compound & symmetry & case & functional & binding energy of one added H atom [eV] & volume that one added H atom takes up [Å³] & change of the cell's net moment with one H atom added [μB] & net moment lost on adding one H atom [μB] \\
\hline
CaNi$_{5}$ & P6/mmm, no. 191 & H$_{i}$ defect & r2SCAN & 0.17 & 2.8 & -0.64 & 0.64 \\